Computed values

formula	system	theory	remark	result
bilayer HfS₂ (antiparallel, AbC AcB stacking)	P⊥ = 8 GPa, sites bottom → top, anions uppercase	rev-vdW-DF2 with spin-orbit coupling	not checked against measurements	Γ-point valence band edge referenced to the upper vacuum level -6.391 eV; layer-projected weight of the valence band maximum (VBM) on layer 1 from the bottom 48 %; layer-projected weight of the valence band maximum (VBM) on layer 2 from the bottom 52 %; CBM energy at the M point referenced to the top-surface vacuum level -5.354 eV; projected weight of the lowest-energy conduction band state on layer 1 from the bottom 55 %; projected weight of the lowest-energy conduction band state on layer 2 from the bottom 45 %
reaction Mo(CH2CHCH2)Cp(CO)2(g) + 3/2 (CH3)2NNH2(g) → Mo(s) + 13/6 CH3CHCH2(g) + 3/2 CH3NCH2(g) + 3/2 HCN(g) + 2 CO(g)	-	ωB97M(2) with measured sublimation enthalpies	the same calculation in ωB97M-V missed its lab check	enthalpy change of the reaction at 298 K 2.06 eV
Al at the (10-11)[1-210] symmetric tilt grain boundary in hcp Ru	substituting for Ru, 2.53 solute atoms per nm²	PBEsol + Landauer transport	the same calculation in r2SCAN missed its lab check on pure metals' clean boundaries; may not be converged	ΔγGB (specific resistance change from the clean GB) 0.285 fΩ m²; resistance–area product (RA) 0.568 fΩ m²; R̄ 47.9 %; area-normalized Landauer conductance 0.8421 ×10¹⁵ S/m²
SiO₂(101) (α-cristobalite, single SiOH: 4.9 nm⁻²)	O atom (in C6H20Hf2N3O3; bonded to 2 Hf) of the adsorbed product of the step Hf-O-H* + Hf(NMe2)4 → Hf-O-Hf(NMe2)3* + HNMe2 (earlier: HfCl4 binds at O-H and loses Cl as HCl, then H2O replaces the grafted group's Cl with OH, releasing HCl (three times)), θ = 0.61 nm⁻²	r²SCAN ΔSCF on r²SCAN+rVV10 geometries	not checked against measurements; the product may have lower forms	O 1s chemical shift referenced to the oxygen atom bonded to 2 H in the free H₂O molecule -4.38 eV; initial-state term of ΔEB(O 1s) relative to O attached to 2 H in H₂O gas -0.69 eV; O 1s BE shift due to final-state effects, referenced to O with 2 bonded H neighbors in H₂O vapor -3.69 eV